Calculated properties

crystal & space group & system & expt. & functional & remark & surface energy σ [J/m²] \\
\hline
ZrTi$_2$N$_3$ (zirconium titanium nitride) & #139 & (110) facet, film thickness 4.4 Å & - & DFT (LDA) & doubtful: it includes the strain energy of another functional's geometry & 1.78 \\
MnP-type NiSi & Pnma & (001) surface, 11.0 Å film & - & DFT-r2SCAN & doubtful: it includes the strain energy of another functional's geometry & 2.03 \\
N-phase NaNbO$_3$ & - & (11$\bar{2}$0) facet, film thickness 10.8 Å & - & DFT-PBE & doubtful: it includes the strain energy of another functional's geometry & 0.77 \\
TaVN$_2$ (tantalum vanadium nitride) & #187 & (11$\bar{2}$0) facet, film thickness 4.3 Å & - & DFT-PBE & - & 2.96 \\
rutile TiO$_2$ & - & (100) facet, film thickness 11.5 Å & TiO2 (rutile, P42/mnm): mean surface energy = 2.2 J/m² (surface enthalpy) & RPBE & doubtful: it includes the strain energy of another functional's geometry & 0.37 \\
ScAlGaN3 & C2/c & (010) surface, 9.3 Å film & - & DFT-PBE & - & 1.69 \\
Rh2Al9 & P21/c & (001) surface, 13.0 Å film & - & DFT-PBEsol & - & 1.76 \\
CaSrO4 & I422 & (100) surface, 4.9 Å film & - & DFT-PBEsol & - & 1.01 \\